Computed values

(101) intermetallic TaV2W3 surface (space group P4/mmm), 11.8 Å slab / r2SCAN+SOC (remark: doubtful: it includes the strain energy of another functional's geometry) / surface energy per unit area 3.3 J/m^2
Cr3Ir (space group Pm-3n) / r²SCAN / electronic density of states near the Fermi level (within about 0.4 eV) 1.304 states/eV per atom